Calculated properties

Task: estimate the HSE06 result for orthorhombic Al4Si3O12 (Pnma).
Answer: calculated band gap 6.21 eV

Task: estimate the HSE06 result for monoclinic Na2In2Mo9Se11 (C2/c).
Answer: calculated band gap 1.34 eV

Task: estimate the HSE06 result for AgGaSi2As2P2 (P-4).
Answer: calculated band gap 1.33 eV

Task: estimate the HSE06 result for Ag2MgGeTe4 (I-42m).
Answer: calculated band gap 0.82 eV

Q: What does DD-r2SCANH with spin-orbit coupling give for tetragonal Sr4Sb2Se (I-42d)?
A: The calculated band gap is 1.95 eV.

Q: What does HSE06 give for antifluorite Li2S (Fm-3m)?
A: The calculated band gap is 4.34 eV.

Q: What does HSE06 give for hexagonal KSc2GaO5 (P63/mmc)?
A: The calculated band gap is 5.10 eV.

Q: What does r²SCAN give for orthorhombic Sr3Pd (Pnma)?
A: The calculated band gap is 0.00 eV.

Q: What does HSE06+D3 give for orthorhombic Bi2Se2S (Pnma)?
A: The calculated band gap is 1.39 eV.

Q: What does DD-r2SCANH with spin-orbit coupling give for monoclinic Rb2NaSbSeS3 (Cm)?
A: The calculated band gap is 4.02 eV.

Task: estimate the HSE06 result for Li2SmScFe2H12 (I-42d) (remark: 4f levels left out).
Answer: calculated band gap 3.90 eV

Q: What does HSE06 give for rhombohedral Ba2ZrSbO6 (R3)?
A: The calculated band gap is 3.18 eV.

Task: estimate the HSE06 result for cubic Ag3Sn2Ge3As6 (I-43m).
Answer: calculated band gap 0.47 eV

Q: What does HSE06 give for SiPS (Pnma)?
A: The calculated band gap is 1.48 eV.

Q: What does HSE06 give for triclinic KN3H (P1)?
A: The calculated band gap is 4.36 eV.

Q: What does HSE06 give for orthorhombic HfNiSi (Pnma)?
A: The calculated band gap is 0.00 eV.